Simulation summary

Q: What does PBEsol give for NiIrSi (P4/nmm)?
A: The bulk modulus K is 263 GPa.